Simulation summary

Formula & Symmetry & Case & Theory & Formation energy from the elements [eV atom⁻¹] & measured \\
\hline
HfNiB & Pnma & - & r2SCAN meta-GGA & -0.63 & - \\
Pd6Sn2Ge & P-62m & no spin & r2SCAN meta-GGA & -0.55 & - \\
CsAgTe & Cmcm & - & HSEsol & -0.69 & - \\
Pb3BeO4 & P63 & - & HSE06 hybrid DFT & -1.48 & - \\
NaYNiWO6 & P21 & - & r²SCAN+U & -2.53 & - \\
Co6BeP4 & P-6m2 & - & r2SCAN meta-GGA & -0.47 & - \\
ErAu2 & I4/mmm & - & DFT (PBE) & -0.89 & - \\
MgHfF6 & Fm-3m & - & r²SCAN+rVV10 & -4.01 & - \\
Rb4OsO4 & C2/m & - & r2SCAN meta-GGA & -1.41 & - \\
Y6NiCl10 & P-1 & - & r²SCAN+rVV10 & -2.22 & - \\
Si3H2(NH2)NCl6 & P1 & - & r²SCAN+D4 & -1.00 & - \\
CsTaB2O6 & Amm2 & - & r2SCAN meta-GGA & -2.79 & - \\
LuPtAs & F-43m & - & r2SCAN meta-GGA & -1.23 & - \\
A15 Ta3Pt & - & - & r2SCAN meta-GGA & -0.46 & - \\
K3MoReO8 & R3m & - & r2SCAN meta-GGA & -2.17 & - \\
NaZnAs & P4/nmm & - & DFT (PBE) & -0.42 & - \\
ScFe6Ga6 & Immm & - & r2SCAN meta-GGA & -0.28 & - \\
K3Mg2Ti2F13 & I4/mmm & - & r²SCAN+U & -3.57 & - \\
ScCo2Si2 & I4/mmm & - & r2SCAN meta-GGA & -0.72 & - \\
Ni2SiP2 & P42/nmc & - & DFT (PBE) & -0.27 & - \\
HgPtO2 & I41/a & no spin & r²SCAN+D4 & -0.41 & - \\
PaNiOs & Imma & - & r2SCAN meta-GGA & -0.40 & - \\
Rb2LiRhI6 & Fm-3m & - & r2SCAN meta-GGA & -1.03 & - \\
Cs2GeTe3O12 & R-3m & - & r2SCAN meta-GGA & -1.43 & - \\
PrMn2SiC & Cmcm & - & DFT (PBE) & -0.36 & - \\
CsAlGeO4 & I-4 & - & DFT (PBE) & -2.19 & - \\
In3Hf4Ta3O20 & P-1 & - & r²SCANh & -3.07 & - \\
Ca2Pd3Be & R-3m & - & r2SCAN meta-GGA & -0.63 & - \\
CaPdSb & P63/mmc & - & r2SCAN meta-GGA & -0.94 & - \\
BaI2 & Fd-3m & - & r2SCAN meta-GGA & -2.02 & BaI2 (C23, Pnma): formation enthalpy = -605.4 kJ/mol (298 K) \\
cubic Hf3N4 & - & - & DFT (PBE) & -1.51 & - \\
Pb6Mg2Ge11O30 & P3 & - & r²SCAN+rVV10 & -1.85 & - \\